Calculated properties

Na3Y2ScTe6 (C2/m) / r2SCAN+rVV10 shifted to the HSE06 gap / refractive index n for 589 nm light polarised normal to (001) 2.78 / refractive index at 589 nm for light polarized along b 3.17 / n (E ∥ a, λ = 589 nm) 3.18
Na2BiGaBr6 (R3) / r2SCAN shifted to the HSE06 gap+SOC / refractive index for 589 nm light polarised normal to the c axis 2.51 / refractive index nc at 589 nm 2.54
Bi3GaSe6 (Cmc21) / r2SCAN shifted to the HSE06 gap+SOC / n (E ∥ a, λ = 589 nm) 4.48 / refractive index at 589 nm for light polarized along b 4.42 / refractive index nc at 589 nm 4.32
CaV3O5 (P21/m) / r2SCAN+U shifted to the HSE06 gap / n (λ = 589 nm, E at 24° to c) 0.56 / refractive index at 589 nm for light polarized along b 1.56 / refractive index at 589 nm in a direction 40° from the a axis 2.27
C6H8AgBF4N4 (P-1) / r2SCAN+rVV10 shifted to the HSE06 gap / refractive index at 589 nm in a direction 55° from the a axis 1.59 / refractive index at 589 nm in a direction 38° from the b axis 1.66 / refractive index at 589 nm in a direction 35° from the a axis 1.75
CaCuTi(PO4)3 (R3c) / r2SCAN shifted to the HSE06 gap / refractive index for 589 nm light polarised normal to the c axis 2.39 / refractive index nc at 589 nm 2.45
MgCdSe2 (Pmc21) / r2SCAN+rVV10 shifted to the HSE06 gap / n (E ∥ a, λ = 589 nm) 2.40 / refractive index at 589 nm for light polarized along b 2.40 / refractive index nc at 589 nm 2.41
Mg3CrN3 (Cmcm) / r2SCAN shifted to the HSE06 gap / n (E ∥ a, λ = 589 nm) 2.59 / refractive index at 589 nm for light polarized along b 2.76 / refractive index nc at 589 nm 5.79
Cs2NbNiS4 (Fddd) / r2SCAN+rVV10 shifted to the HSE06 gap / n (E ∥ a, λ = 589 nm) 2.39 / refractive index at 589 nm for light polarized along b 2.09 / refractive index nc at 589 nm 2.04
K4Er(P3O9)2Cl·3H2O (P63/m) / r2SCAN shifted to the HSE06 gap / refractive index for 589 nm light polarised normal to the c axis 1.56 / refractive index nc at 589 nm 1.60
copper molybdate (Cmcm) / r2SCAN shifted to the HSE06 gap / n (E ∥ a, λ = 589 nm) 2.07 / refractive index at 589 nm for light polarized along b 2.04 / refractive index nc at 589 nm 2.15
Na2CeNpBr8 (P-1) / r2SCAN+U shifted to the HSE06 gap / refractive index at 589 nm in a direction 37° from the a axis 1.71 / n (λ = 589 nm, E at 52° to c) 1.78 / n (λ = 589 nm, E at 38° to c) 1.80
AgNiAuF6 (P-31c) / r2SCAN+U shifted to the HSE06 gap / refractive index for 589 nm light polarised normal to the c axis 0.86 / refractive index nc at 589 nm 0.16
CsTiSn2Cl8 (P-1) / r2SCAN+U+rVV10 shifted to the HSE06 gap / refractive index at 589 nm in a direction 47° from the a axis 1.93 / n (λ = 589 nm, E at 41° to c) 1.96 / refractive index at 589 nm in a direction 48° from the b axis 2.07
KOsCl6 (R-3) / r2SCAN+rVV10 shifted to the HSE06 gap / refractive index for 589 nm light polarised normal to the c axis 2.76 / refractive index nc at 589 nm 2.58
GeAs4Se7 (P-3m1) / r2SCAN+rVV10 shifted to the HSE06 gap / refractive index for 589 nm light polarised normal to the c axis 5.50 / refractive index nc at 589 nm 7.80
NaV5S8 (Cm) / r2SCAN shifted to the HSE06 gap / refractive index at 589 nm for light polarized along b 3.09 / n (λ = 589 nm, E at 8° to c) 3.37 / refractive index at 589 nm nearly parallel to a* 3.85
K2CuCr2O8·2H2O (P-1) / r2SCAN shifted to the HSE06 gap / n (λ = 589 nm, E at 36° to c) 1.86 / n (λ = 589 nm, E at 55° to c) 1.88 / refractive index at 589 nm in a direction 35° from the b axis 1.92
C19H14FN3O3 (P-1) / r2SCAN+rVV10 shifted to the HSE06 gap / refractive index at 589 nm in a direction 38° from the b axis 1.65 / refractive index at 589 nm in a direction 24° from the a axis 1.84 / n (λ = 589 nm, E at 43° to c) 2.11
RbCdSb (P63/mmc) / r2SCAN+rVV10 shifted to the HSE06 gap / refractive index for 589 nm light polarised normal to the c axis 3.51 / refractive index nc at 589 nm 2.64
SrNdH5 (I41md) / r2SCAN shifted to the HSE06 gap / refractive index for 589 nm light polarised normal to the c axis 2.45 / refractive index nc at 589 nm 2.42
CeSCl (Pbca) / r2SCAN+rVV10 shifted to the HSE06 gap / n (E ∥ a, λ = 589 nm) 2.17 / refractive index at 589 nm for light polarized along b 2.04 / refractive index nc at 589 nm 2.15
Cs3PtH5 (P4/mbm) / r2SCAN shifted to the HSE06 gap / refractive index for 589 nm light polarised normal to the c axis 1.89 / refractive index nc at 589 nm 1.90
Cs2GaAlSe4 (C2) / r2SCAN+rVV10 shifted to the HSE06 gap / index of refraction for 589 nm light polarized perpendicular to the bc-plane 2.11 / refractive index at 589 nm for light polarized along b 2.12 / refractive index nc at 589 nm 2.22